{"compound": "tetragonal Lu2Pt10AsP", "space_group": "I4/mmm, no. 139", "method": "r2SCAN meta-GGA", "theoretical band gap [eV]": 0.00}